Simulation summary

According to r2SCAN molecular dynamics, the recoil ejection of Br from the surface of hydrogen-terminated silicon (100)-(2×1) with singly capped dimer atoms and 3.4 × 10¹⁴ cm⁻² of bromine in place of hydrogen (Br recoil perpendicular to and away from the surface, outermost site, 1 Br–Si surface bond, cell area 1.18 nm², 0 K) (remark: not checked against measurements) has an estimated outward translational energy of the desorbed Br atom after a recoil of 5.018 eV of 0.17 eV and an estimated outward translational energy of the desorbed Br atom after a recoil of 5.409 eV of 0.70 eV.